Computed values

Be-Sn co-doped wurtzite AlN with 25% Be and 25% Sn on the cation sites, 0 GPa, one Al24Be12Sn12N48 quasirandom supercell, spatially uniform +P to −P switching through P6_3/mmc / DFT-LDA (remark: the same calculation in r2SCAN+rVV10 missed its lab check; real films switch at far lower fields) / intrinsic switching field from the maximum slope of the energy path, forward 25.9 MV/cm / E_c (intrinsic, max. path slope, backward) 25.0 MV/cm
polar Pca2₁ Hf0.5Zr0.5O2 with cation-site fractions of 6.25% Y and 3.12% W, unstressed, one Zr15Hf14Y2WO64 SQS, uniform polarization inversion, SA-type oxygen displacement across the cation planes, Pbcm structure on the path / r²SCAN+rVV10 (remark: this method missed its lab check; real films switch at far lower fields) / intrinsic switching field from the maximum slope of the energy path, forward 15.9 MV/cm / E_c (intrinsic, max. path slope, backward) 15.7 MV/cm